Relaxed structures from a DFT study of the etch step (*Si)2(*SiCl)GeCl + Cl(g) → (*Si)(*SiCl)GeCl2 + *Si• (Cl• breaking the Ge-Si back bond, from the Ge side; Ge in place of the reacting Si atom) on Si(100)-(2×1), with one Cl on each dimer atom

They can include metastable forms and reference structures, such as a clean host or a free molecule. Learned potentials proposed many of the starting structures, and made any amorphous part.

A slab (Cl9GeH16Si55, net moment 1 μB), relaxed in r2SCAN+rVV10 with the first 32 atoms held:
81
Lattice="10.8715 0 0 0 10.8715 0 0 0 27.5" pbc="T T F"
H 0.805 0.805 6.004
H 6.24 0.804 6
H 1.913 1.913 6.004
H 7.35 1.914 6
H 3.523 3.523 6.004
H 8.958 3.522 6
H 4.63 4.63 6.004
H 10.068 4.632 6
H 0.804 6.24 6
H 6.241 6.241 6.004
H 1.914 7.35 6
H 7.348 7.348 6.004
H 3.522 8.958 6
H 8.959 8.959 6.004
H 4.632 10.068 6
H 10.066 10.066 6.004
Si 0 0 6.927
Si 5.436 0 6.927
Si 2.718 2.718 6.927
Si 8.154 2.718 6.927
Si 0 5.436 6.927
Si 5.436 5.436 6.927
Si 2.718 8.154 6.927
Si 8.154 8.154 6.927
Si 4.077 1.359 8.286
Si 9.513 1.359 8.286
Si 1.359 4.077 8.286
Si 6.795 4.077 8.286
Si 4.077 6.795 8.286
Si 9.513 6.795 8.286
Si 1.359 9.513 8.286
Si 6.795 9.513 8.286
Si 8.131 0.022 9.642
Si 5.456 2.698 9.645
Si 10.851 2.739 9.643
Si 8.176 5.413 9.641
Si 2.697 5.457 9.643
Si 0.022 8.131 9.642
Si 5.414 8.173 9.642
Si 2.739 10.852 9.642
Si 1.361 1.361 10.926
Si 4.075 4.079 10.929
Si 6.797 6.795 10.922
Si 9.513 9.512 10.919
Si 6.794 1.36 11.078
Si 9.512 4.075 11.074
Si 1.359 6.792 11.077
Si 4.078 9.514 11.072
Si -0.001 -0.001 12.241
Si 5.44 5.436 12.249
Si 8.155 8.155 12.242
Si 2.717 2.721 12.255
Si 8.155 2.718 12.474
Si 10.863 5.439 12.473
Si 2.715 8.16 12.468
Si 5.436 10.868 12.472
Si 9.573 1.286 13.721
Si 4.01 1.413 13.729
Si 1.384 3.989 13.727
Si 6.737 4.143 13.733
Si 4.166 6.767 13.713
Si 9.443 6.864 13.724
Si 6.866 9.45 13.723
Si 1.289 9.576 13.721
Si 2.213 0.492 14.942
Si 0.491 2.191 14.949
Ge 3.238 4.918 14.932
Si 10.37 8.655 14.942
Si 8.66 10.365 14.939
Si 4.975 3.172 14.956
Si 7.657 5.94 14.952
Si 5.955 7.661 14.95
Cl 0.019 2.697 16.874
Cl 5.462 2.687 16.886
Cl 8.173 5.443 16.874
Cl 0.002 8.142 16.86
Cl 5.459 8.166 16.877
Cl 2.713 10.863 16.87
Cl 8.163 10.865 16.87
Cl 2.849 5.559 16.991
Cl 0.909 5.379 18.92

A slab (Cl9GeH16Si55, net moment 1 μB), relaxed in r2SCAN+rVV10 with the first 32 atoms held:
81
Lattice="10.8715 0 0 0 10.8715 0 0 0 27.5" pbc="T T F"
H 0.805 0.805 6.004
H 6.24 0.804 6
H 1.913 1.913 6.004
H 7.35 1.914 6
H 3.523 3.523 6.004
H 8.958 3.522 6
H 4.63 4.63 6.004
H 10.068 4.632 6
H 0.804 6.24 6
H 6.241 6.241 6.004
H 1.914 7.35 6
H 7.348 7.348 6.004
H 3.522 8.958 6
H 8.959 8.959 6.004
H 4.632 10.068 6
H 10.066 10.066 6.004
Si 0 0 6.927
Si 5.436 0 6.927
Si 2.718 2.718 6.927
Si 8.154 2.718 6.927
Si 0 5.436 6.927
Si 5.436 5.436 6.927
Si 2.718 8.154 6.927
Si 8.154 8.154 6.927
Si 4.077 1.359 8.286
Si 9.513 1.359 8.286
Si 1.359 4.077 8.286
Si 6.795 4.077 8.286
Si 4.077 6.795 8.286
Si 9.513 6.795 8.286
Si 1.359 9.513 8.286
Si 6.795 9.513 8.286
Si 8.132 0.022 9.642
Si 5.456 2.698 9.645
Si 10.852 2.739 9.642
Si 8.173 5.415 9.642
Si 2.697 5.457 9.643
Si 0.023 8.131 9.643
Si 5.414 8.174 9.643
Si 2.74 10.85 9.642
Si 1.359 1.358 10.923
Si 4.075 4.079 10.929
Si 6.793 6.793 10.924
Si 9.513 9.512 10.919
Si 6.794 1.359 11.077
Si 9.512 4.075 11.071
Si 1.362 6.794 11.077
Si 4.078 9.513 11.074
Si 0 -0.001 12.242
Si 8.154 8.155 12.24
Si 2.717 2.717 12.252
Si 5.434 5.437 12.254
Si 8.158 2.717 12.47
Si 10.865 5.438 12.468
Si 2.715 8.16 12.474
Si 5.435 10.87 12.473
Si 9.575 1.287 13.723
Si 4.008 1.415 13.731
Si 1.385 3.989 13.719
Si 6.743 4.144 13.725
Si 4.166 6.768 13.727
Si 9.448 6.863 13.719
Si 6.866 9.451 13.72
Si 1.29 9.581 13.725
Ge 3.24 4.913 14.936
Si 7.662 5.939 14.941
Si 5.964 7.661 14.949
Si 10.368 8.654 14.938
Si 8.659 10.364 14.937
Si 2.213 0.495 14.953
Si 0.491 2.198 14.952
Si 4.987 3.174 14.951
Cl 5.489 2.662 16.871
Cl 10.857 2.696 16.879
Cl 8.161 5.438 16.87
Cl 5.471 8.137 16.878
Cl 10.869 8.147 16.858
Cl 2.709 10.848 16.876
Cl 8.166 10.857 16.871
Cl 2.63 5.298 17.005
Cl 2.73 7.31 18.89

A slab (Cl9GeH16Si55, net moment 1 μB), relaxed in r2SCAN+rVV10 with the first 32 atoms held:
81
Lattice="10.8715 0 0 0 10.8715 0 0 0 27.5" pbc="T T F"
H 0.805 0.805 6.004
H 6.24 0.804 6
H 1.913 1.913 6.004
H 7.35 1.914 6
H 3.523 3.523 6.004
H 8.958 3.522 6
H 4.63 4.63 6.004
H 10.068 4.632 6
H 0.804 6.24 6
H 6.241 6.241 6.004
H 7.348 7.348 6.004
H 1.914 7.35 6
H 3.522 8.958 6
H 8.959 8.959 6.004
H 4.632 10.068 6
H 10.066 10.066 6.004
Si 0 0 6.927
Si 5.436 0 6.927
Si 2.718 2.718 6.927
Si 8.154 2.718 6.927
Si 0 5.436 6.927
Si 5.436 5.436 6.927
Si 2.718 8.154 6.927
Si 8.154 8.154 6.927
Si 4.077 1.359 8.286
Si 9.513 1.359 8.286
Si 1.359 4.077 8.286
Si 6.795 4.077 8.286
Si 4.077 6.795 8.286
Si 9.513 6.795 8.286
Si 1.359 9.513 8.286
Si 6.795 9.513 8.286
Si 8.131 0.027 9.644
Si 5.453 2.708 9.643
Si 10.847 2.741 9.643
Si 8.167 5.418 9.639
Si 2.697 5.459 9.648
Si 0.032 8.128 9.638
Si 5.418 8.167 9.646
Si 2.744 10.84 9.641
Si 1.363 1.357 10.909
Si 4.085 4.094 10.938
Si 6.797 6.793 10.937
Si 9.529 9.515 10.903
Si 6.789 1.375 11.074
Si 9.5 4.081 11.07
Si 1.357 6.788 11.087
Si 4.073 9.492 11.079
Si 0.008 0 12.232
Si 2.719 2.724 12.233
Si 8.183 8.157 12.225
Si 5.437 5.447 12.287
Si 5.432 10.869 12.448
Si 8.14 2.74 12.484
Si 10.85 5.439 12.473
Si 2.71 8.14 12.502
Si 9.578 1.301 13.693
Si 3.975 1.389 13.694
Si 1.36 3.959 13.665
Si 9.436 6.861 13.741
Si 6.901 9.481 13.667
Si 1.281 9.571 13.73
Si 6.725 4.161 13.783
Si 4.194 6.781 13.773
Si 2.187 0.497 14.94
Si 0.482 2.198 14.934
Si 5.983 7.766 14.949
Si 10.353 8.67 14.941
Si 8.671 10.388 14.914
Si 4.997 3.049 14.972
Si 7.646 5.981 15.003
Ge 3.62 5.071 15.392
Cl 1.628 5.462 16.256
Cl 5.663 2.248 16.734
Cl 5.461 8.666 16.724
Cl 2.653 0.056 16.892
Cl 10.79 2.59 16.869
Cl 8.303 5.481 16.885
Cl 10.788 8.315 16.918
Cl 8.256 10.848 16.871
Cl 4.761 5.516 17.226

A slab (Cl9GeH16Si55), relaxed in r2SCAN+rVV10 with the first 32 atoms held:
81
Lattice="10.8715 0 0 0 10.8715 0 0 0 27.5" pbc="T T F"
H 0.805 0.805 6.004
H 6.24 0.804 6
H 1.913 1.913 6.004
H 7.35 1.914 6
H 3.523 3.523 6.004
H 8.958 3.522 6
H 4.63 4.63 6.004
H 10.068 4.632 6
H 0.804 6.24 6
H 6.241 6.241 6.004
H 1.914 7.35 6
H 7.348 7.348 6.004
H 3.522 8.958 6
H 8.959 8.959 6.004
H 4.632 10.068 6
H 10.066 10.066 6.004
Si 0 0 6.927
Si 5.436 0 6.927
Si 2.718 2.718 6.927
Si 8.154 2.718 6.927
Si 0 5.436 6.927
Si 5.436 5.436 6.927
Si 2.718 8.154 6.927
Si 8.154 8.154 6.927
Si 4.077 1.359 8.286
Si 9.513 1.359 8.286
Si 1.359 4.077 8.286
Si 6.795 4.077 8.286
Si 4.077 6.795 8.286
Si 9.513 6.795 8.286
Si 1.359 9.513 8.286
Si 6.795 9.513 8.286
Si 8.132 0.023 9.642
Si 5.449 2.705 9.646
Si 10.857 2.735 9.636
Si 8.157 5.422 9.62
Si 2.7 5.456 9.642
Si 0.036 8.125 9.632
Si 5.411 8.173 9.641
Si 2.734 10.86 9.65
Si 4.093 4.106 10.947
Si 6.803 6.805 10.925
Si 9.544 9.519 10.902
Si 1.381 1.403 10.955
Si 9.477 4.059 11.026
Si 6.781 1.365 11.075
Si 1.363 6.783 11.082
Si 4.068 9.494 11.08
Si 0.025 0 12.238
Si 8.18 8.17 12.216
Si 2.737 2.78 12.301
Si 5.47 5.446 12.273
Si 10.792 5.433 12.399
Si 5.419 0.005 12.46
Si 8.162 2.705 12.464
Si 2.713 8.133 12.497
Si 1.129 3.867 13.633
Si 9.55 1.241 13.703
Si 3.987 1.407 13.731
Si 6.772 4.14 13.742
Si 4.265 6.827 13.744
Si 9.44 6.86 13.706
Si 6.9 9.484 13.67
Si 1.296 9.56 13.726
Si 6.03 7.759 14.939
Si 10.383 8.628 14.925
Si 8.678 10.327 14.93
Si 2.194 0.483 14.95
Si 0.42 2.102 14.968
Si 5.104 3.023 14.987
Si 7.663 5.966 14.962
Ge 3.852 5.105 15.392
Cl 1.532 5.252 15.475
Cl 5.784 2.327 16.79
Cl 5.535 8.505 16.794
Cl 2.69 0.036 16.898
Cl 10.779 2.62 16.897
Cl 8.181 5.477 16.895
Cl 0.019 8.155 16.869
Cl 8.295 10.78 16.9
Cl 4.185 5.519 17.477
